First-principles data

- Ga7AlAs8 in F-43m, interstitial Mo, an ordered alloy, in the growth that favours it most, with chemical potentials relative to the elements of -0.13 eV for Mo: r²SCAN with HSE06 band edges (remark: a lower state may be missing; an unsure finite-size correction; not checked against measurements) formation energy in the +3 charge state with the Fermi level at the valence band maximum 2.68 eV